First-principles data

Compound, Case, Functional, Remark, "E(-1/-2) − E_V, with E_V of amorphous Al2O3 [eV]"
oxygen vacancy (V_O) close to the interface between amorphous Al2O3 and amorphous SiO2, 5.2 Å into the amorphous Al2O3 from interface 1, DFT-r2SCAN, one site in one model; a metastable level in HSE06; the glass itself may hold the carrier; the same calculation in HSE06 missed its lab check, 4.04